1. Cl2 adsorbed on the Ir(111)(2×2)-O surface with O in fcc hollows at 1/4 ML, associative (non-dissociative) adsorption at 0.98 nm⁻²: RPBE (remark: at best metastable, as a reacted form is lower in r2SCAN+rVV10) shortest bond from adsorbate Cl to surface Ir 2.34 Å